Calculated properties

PBEsol run on MnFe4Ni5 (P4/m), (110) surface, 11.7 Å film finished: surface energy γ = 2.92 J m-2
PBEsol run on GaCu2AgSc4(10-10) surface (R-3m, rhombohedral), d_slab = 6.7 Å finished: surface energy γ = 1.54 J m-2
r²SCAN run on Au2In2SnBi (R3m), (11-20) surface, 6.9 Å film finished: surface energy γ = 0.55 J m-2
r²SCAN run on MgCdS2 (R3m), (11-20) surface, 8.1 Å film finished: surface energy γ = 0.55 J m-2
r²SCAN run on NiIr4Ru4(0 0 1) surface (I4/mmm, tetragonal), d_slab = 5.6 Å finished: surface energy γ = 3.17 J m-2
r²SCAN run on Zr3Al2O (P4132), (001) surface, 5.5 Å film finished: surface energy γ = 1.91 J m-2
BLYP run on molybdenum disilicide (MoSi2) (Pnma, orthorhombic), (0 0 1) face, d_slab = 4.2 Å (remark: doubtful: it includes the strain energy of another functional's geometry) finished: surface energy γ = 2.01 J m-2
r²SCAN run on NbW2Mo4 (I4mm), (100) surface, 4.7 Å film (remark: doubtful: the cell's symmetry or starting geometry may have kept it from a lower structure) finished: surface energy γ = 3.73 J m-2